compound	case	method	remark	result
amorphous SiOCN containing 11 atomic percent hydrogen (modeled as Si₄₀O₄₀N₁₈C₁₀H₁₄)	reaction Si-C + H2S → Si-SH + H-C of one molecule with one Si-C bond, at one 1.98 Å bond picked for a low transition state and for a low product, with the attacked Si bonded to 2 O, 1 N and 1 C, and the leaving C to 2 H and 2 Si at angles of 97°, 109° and 140° to the bond, before the molecule comes	r²SCAN+rVV10	the glass is a bond-switching model	Bader charge on Si at the site of attack 3.04 e; net Bader charge on the departing C -1.33 e
amorphous HfSiO4	reaction Si-O + NH3 → Si-NH2 + H-O of one molecule with one Si-O bond, at one 1.59 Å bond picked for a low product, with the attacked Si bonded to 4 O, and the leaving O to 1 Si and 1 Hf at an angle of 103° to the bond, with the molecule beside it, before it reacts	r²SCAN+rVV10	a learned potential made the glass	Bader charge on Si at the site of attack 3.23 e; net Bader charge on the departing O -1.42 e; Bader charge of the nitrogen from the molecule -1.37 e; Bader charge of the transferred hydrogen 0.48 e